Computed values

beta-Si3N4 (space group P63/m), interstitial Pt, charge -1, spin 1/2, about C3h symmetry, nucleus: N with 3 Si at 1.73 to 1.74 Å, 5.42 Å from the atom with the most spin, mean of 6 alike; PBEsol on HSE06 geometries (remark: this charge is never the stable one); isotropic part of the nitrogen-14 hyperfine tensor: 1.24 MHz; b(¹⁴N) in A∥ = a + 2b: 0.13 MHz; ¹⁴N NQCC: -2.25 MHz; Voronoi atomic spin population ρ: 0.003 electrons